| formula | space group | case | method | remark | result |
|---|---|---|---|---|---|
| boron nitride | - | C_N defect in a sheet, 25% C doping | DFT (PBEsol) | - | ionization energy 5.6 eV |
| SnGeSTe | R3m | P_S defect, 14.3% P doping | DFT (PBEsol) | - | computed widest gap near the Fermi level 0.218 eV; computed gap between filled and empty levels 0.000 eV |
| K₂NaCl₃ | I4/mmm | (110)-oriented surface, d_slab = 12.4 Å | DFT (PBE) | - | electron affinity 1.4 eV |
| SnSi₃ | R3m | (112̄0)-oriented surface, slab thickness 4.0 Å, H-passivated | HSEsol | - | electron affinity 2.8 eV |
| Li₄Zn₄AsP₃ | P4̄3m | - | HSE06 hybrid DFT | - | computed band gap 1.7 eV |
| RuNiAl2 | - | (110) film, about 10 Å thick, with Si for the outermost Al | DFT (PBE) | - | work function 4.9 eV |
| InAl₂P₃ | Imm2 | V_Al⁰ defect, pure-element reservoirs, 30-atom supercell | revPBE | doubtful: it includes the strain energy of another functional's geometry | formation energy 4.9 eV |
| AlGa | P4/mmm | - | rSCAN | - | density of states within about 0.4 eV of the Fermi level 0.350 states/eV per atom |